Computed values

Compound; Space group; System; Functional; Remark; Result
dimanganese boride (Mn2B); I4/mcm, no. 140; external pressure of 6 GPa; optB88-vdW; -; near-Fermi-level density of states (DOS, window half-width ≈ 0.2 eV) 0.799 states/eV per atom
MgCdZnTe3; P63mc, no. 186; -; DFT (PBEsol); -; incompressibility 42 GPa
Al6Se5S; P3m1; -3% biaxial strain in the (0001) plane; rev-vdW-DF2; -; electron band mass 0.48 m_e
ordered Ga0.8Al0.2As; I-4, no. 82; -; GFN1-xTB (tight binding); -; "arithmetic mean of the Voigt and Reuss shear moduli 27.28 GPa; aggregate Young's modulus Y (VRH) 69.49 GPa; ν_VRH 0.274; Vickers hardness (empirical model) 4.120 GPa; polycrystalline longitudinal elastic wave velocity v_l 4.271 km s⁻¹; polycrystalline transverse sound velocity 2.384 km s⁻¹"
TiTa2Mo5; I4/mmm, no. 139; -; PET-MAD-S 1.6 (machine-learned potential); -; "single-crystal elastic constant C44 56.99 GPa; ν_VRH 0.327; polycrystalline longitudinal elastic wave velocity v_l 4.875 km s⁻¹; polycrystalline transverse sound velocity 2.471 km s⁻¹; elastic Debye temperature θ_D 325.2 K"
MgNi2O3; C2/m, no. 12; -; rigid-ion Morse (force field); -; "polycrystalline transverse sound velocity 4.427 km s⁻¹; elastic Debye temperature θ_D 695.8 K"
Fe2PtPdNi2; P4/mmm, no. 123; -; DFT (PBEsol); -; "single-crystal elastic constant C13 182.8 GPa; single-crystal elastic constant C33 278.9 GPa; single-crystal elastic constant C44 121.8 GPa; maximum local spin moment 2.817 μ_B; ν_VRH 0.322; polycrystalline longitudinal elastic wave velocity v_l 5.330 km s⁻¹"
Cr8Al; C2/m, no. 12; -; DFT (PBEsol); doubtful: it relaxed to a cell whose proportions differ from the given one's by over 8%; near-Fermi-level density of states (DOS, window half-width ≈ 0.2 eV) 0.726 states/eV per atom
MgMnRu2; R-3m, no. 166; -; v2-sregTM; -; net magnetization 0.00 μB/atom
NbWIrCu; Pmm2; -; DFT (r2SCAN); -; "unit-cell edge length a 2.764 Å; cell length b 4.448 Å; cell parameter along the c axis 4.823 Å; ρ_calc 14.92 g/cm^3; average nearest-neighbour interatomic distance 2.720 Å"
CdGePSb; P1, no. 1; P1 ordered phase, 58% dissimilar pairs; MACE-MPA-0+D3(BJ) (machine-learned potential); -; "arithmetic mean of the Voigt and Reuss shear moduli 13.36 GPa; aggregate Young's modulus Y (VRH) 37.13 GPa; maximum phonon frequency at Γ (simulation cell) 325.8 1/cm; total energy with respect to the I212121-ordered phase -15.08 meV per atom; ν_VRH 0.390; polycrystalline longitudinal elastic wave velocity v_l 3.724 km s⁻¹"
Bi3SbSe2Te4; Pm, no. 6; -; r2SCAN+D3(BJ); doubtful; k (589 nm) 2.947